According to GAM, BaCuSn₂ [No. 63] has a calculated VBM–CBM gap of 0.0 eV.
According to DFT-r2SCAN, ordered Sr₀.₅Ca₀.₅ZrO₃ [No. 123] has a conduction-band effective mass of 0.52 mₑ.